{"compound": "Al3PAs2", "space_group": "P3m1", "method": "DFT (PBEsol)", "remark": "without LO-TO splitting", "highest-frequency Γ mode without LO–TO splitting [cm-1]": 426}
{"compound": "Zn5SSe2Te2", "space_group": "Imm2", "system": "uniaxial ε_[100] = -2.4%, ε_⊥ = 0", "method": "DFT (PBEsol)", "reciprocal of the direction-averaged inverse hole effective mass [m_0]": 0.217, "strain energy E_s [meV per atom]": 5.013, "uniaxial stress (+ tensile, − compressive) [GPa]": -2.664}
{"compound": "NbZrC2", "space_group": "P4/mmm", "method": "PET-MAD-S 1.6 (machine-learned potential)", "Voigt–Reuss–Hill shear modulus [GPa]": 169.4, "VRH Young's modulus [GPa]": 414.2, "elastic tensor component C11 [GPa]": 466.1, "elastic tensor component C12 [GPa]": 181.4, "elastic tensor component C13 [GPa]": 96.23, "elastic tensor component C33 [GPa]": 555.9, "lab value": "Zr0.5Nb0.5C (alloy, Fm-3m): Young's modulus = 451 GPa (before irradiation)"}
{"compound": "Sn3CoCsO8", "space_group": "Cm", "method": "PBE+U", "V/N [A^3/atom]": 14}